Computed values

Mg16SiC7 [Fm-3m]; r2SCANh; theoretical band gap: 0.7 eV
lithium bichromate [C2/c, #15]; r²SCAN; theoretical band gap: 2.6 eV